DFT results

compound & symmetry & case & method & result & measured \\
\hline
Mg35Mn4GeO40 & Cm & - & r²SCAN+U & mass density 3.86 g/cm^3; E$_{hull}$ (compound itself excluded from the hull) 39 meV atom⁻¹ & - \\
orthorhombic Th$_{3}$Te & Pbcm & without spin polarization & r2SCAN meta-GGA & mass density 10.44 g/cm^3; crystal binding energy relative to isolated atoms 5.54 eV atom⁻¹; Fermi-level density of states 1.081 per eV per atom & - \\
monoclinic NiScO$_{3}$ & P2$_{1}$/c & - & r2SCAN meta-GGA & mass density 5.29 g/cm^3; E$_{hull}$ (compound itself excluded from the hull) 20 meV atom⁻¹; crystal binding energy relative to isolated atoms 5.87 eV atom⁻¹ & - \\
CsSn3Se6 & P-31m & - & r²SCAN+rVV10 & mass density 4.63 g/cm^3; E$_{hull}$ (compound itself excluded from the hull) 15 meV atom⁻¹; crystal binding energy relative to isolated atoms 3.37 eV atom⁻¹; Fermi-level density of states 0.20 per eV per atom & - \\
monoclinic GaSe (gallium selenide) & C2/c & - & r²SCAN+rVV10 & mass density 4.86 g/cm^3; E$_{hull}$ (compound itself excluded from the hull) 233 meV atom⁻¹; crystal binding energy relative to isolated atoms 3.31 eV atom⁻¹ & GaSe (hexagonal): density 5.03 g/cm³ (300 K) \\
Si7C6 & P2221 & - & r2SCAN meta-GGA & mass density 3.07 g/cm^3; crystal binding energy relative to isolated atoms 6.24 eV atom⁻¹ & - \\
cubic SrMg$_{3}$ZnTe$_{5}$ & P2$_{1}$3 & - & r²SCAN+rVV10 & mass density 4.41 g/cm^3; crystal binding energy relative to isolated atoms 3.22 eV atom⁻¹ & - \\
triclinic GeAs$_{2}$O$_{7}$ & P-1 & - & r2SCAN meta-GGA & mass density 4.26 g/cm^3; E$_{hull}$ (compound itself excluded from the hull) -17 meV atom⁻¹; crystal binding energy relative to isolated atoms 4.32 eV atom⁻¹ & - \\